Calculated properties

## Mg3RhAl3Si2 (P31m), Rh_Si^×, 54-atom cell, μi = μi(pure element)
DFT-HSE06 results
remark: doubtful: it includes the strain energy of another functional's geometry
formation energy E_f: -1.34 eV

## HfSSe (C2/m), 2D form, layer count 5
r²SCAN+D3(BJ) results
direction-averaged hole mass mh (harmonic mean): 0.213 m_0

## Nb7Rh6 (R-3m)
SevenNet-0 (machine-learned potential) results
E_form: -0.35 eV per atom

## AcFBrI (R3m), 2D form, 1L nanosheet
HSEsol results
average electron effective mass: 0.52 m_0

## MgCN2 (magnesium cyanamide) (R-3m), Se_Mg, 12.5% Se doping
DFT-HSE06 results
cell parameter along the c axis: 14.14 angstrom
average bond length at the dopant site (6 nearest neighbors): 2.413 angstrom
change in cell volume per atom: 3.975 %

## Ta2Co (I4/mcm), Ti_Ta, 1/16 substitution
r²SCAN+SOC results
substitutional energy: 0.08 eV

## YMoN3 (C2/c), (001) surface, 8.6 Å film
DFT-PBEsol results
surface energy: 1.52 J/m^2

## Ta2InSe2S2 (Cm), Se_In^×, simulation box of 35 atoms
DFT-r2SCAN results
avg. 1NN radial relaxation around the defect (+ outward, − inward): -0.137 angstrom
max. displacement of host atoms: 0.834 angstrom